Simulation summary

Formula & Space group & Theory & Remark & Energy of mixing from CsAgCl2 and CsLiCl2 in the P4/nmm structure [meV/atom] \\
\hline
Cs$_{2}$LiAgCl$_{4}$ & P4mm & r2SCAN meta-GGA & doubtful: it includes the strain energy of another functional's geometry & 4.091 \\